First-principles data

GGA-PBEsol gives Nb substituting for Zr (14-fold site) in ZrCoSi2 in Immm (1 in 8) (remark: doubtful: it relaxed to a cell whose proportions differ from the given one's by over 8%) a density of states within about 0.4 eV of the Fermi level of 0.387 states/eV per atom.

HSE gives yttrium incorporated on the titanium sublattice (YTi) in Ti2Ag in I4/mmm, #139 (1 in 18) a density of states within about 0.4 eV of the Fermi level of 0.412 states/eV per atom.